Calculations on tetragonal NbGa3(001) grown on tetragonal LaSF(001) with r2SCAN+rVV10 (remark: this method failed a lab check: work of separation) yield a work of separation W_sep of 0.787 J m-2. Calculations on polar orthorhombic hafnia-type ZrO2(210) covered by TiAl(101) with r2SCAN+rVV10 with HSE06 band edges yield a barrier height ΦBn of 1.29 eV.